Calculated properties

## bare Mo(110), Mo(CO)6 adsorbed on a full inhibitor layer of butylphosphonic acid (bound by BuPO3H2 → PC4H10O3* + ½ H2; 5.9 per nm²), less one molecule per cell,, 1.54 nm² cell
r2SCAN+rVV10 results
remark: the reference layer relaxed to a lower form
d_min(O_molecule–H_inhibitor): 2.41 Å
z(Mo, precursor) − z(top heavy atom, undisturbed layer): 2.6 Å
net Bader charge of the adsorbed molecule: -0.14 e